* Rb2Tl2HgMn5Te8 (Pba2): r2SCAN+rVV10 shear elastic modulus 10 GPa, elastic modulus 26 GPa
* Mg<sub>3</sub>Ga<sub>2</sub>Sb<sub>2</sub>TeSe<sub>2</sub> (#44): r2SCAN+rVV10 shear elastic modulus 21 GPa, elastic modulus 54 GPa
* SnOF<sub>2</sub> (#15): r²SCAN shear elastic modulus 42 GPa, elastic modulus 94 GPa
* W<sub>2</sub>C (tungsten carbide) (#60): r²SCAN shear elastic modulus 176 GPa, elastic modulus 453 GPa; vs experimental value: W2C (close-packed hexagonal, P63/mmc): Young's modulus = 421 GPa
* LiAlGe<sub>2</sub>Si<sub>7</sub>As<sub>2</sub> (#160): r²SCAN shear elastic modulus 38 GPa, elastic modulus 96 GPa
* ReTcB<sub>4</sub> (rhenium technetium boride) (#51): r²SCAN shear elastic modulus 278 GPa, elastic modulus 654 GPa
* Co<sub>2</sub>AlGe<sub>2</sub> (cobalt aluminum germanide) (#10): r2SCAN+rVV10 shear elastic modulus 90 GPa, elastic modulus 230 GPa
* ordered BeSe<sub>0.5</sub>S<sub>0.5</sub> (#115): r2SCAN+rVV10 shear elastic modulus 63 GPa, elastic modulus 154 GPa
* Rb2TlP7 (P1): r2SCAN+rVV10 shear elastic modulus 5 GPa, elastic modulus 14 GPa
* HfNb3C4 (P-3m1): r²SCAN shear elastic modulus 177 GPa, elastic modulus 442 GPa
* Ga<sub>2</sub>GeAs<sub>2</sub> (#160): r²SCAN shear elastic modulus 49 GPa, elastic modulus 119 GPa
* CsMoBr4 (P2/m, monoclinic): r²SCAN shear elastic modulus 5 GPa, elastic modulus 12 GPa
* SiS<sub>2</sub> (#115): r2SCAN+rVV10 shear elastic modulus 21 GPa, elastic modulus 53 GPa
* Sr<sub>3</sub>WO<sub>6</sub> (strontium tungsten oxide) (#14): r2SCAN+U shear elastic modulus 54 GPa, elastic modulus 141 GPa
* CoAuO<sub>2</sub> (cobalt gold oxide) (#166): r2SCAN+U shear elastic modulus 77 GPa, elastic modulus 205 GPa
* In<sub>2</sub>Se<sub>3</sub> (indium selenide) (#4): r2SCAN+rVV10 shear elastic modulus 15 GPa, elastic modulus 40 GPa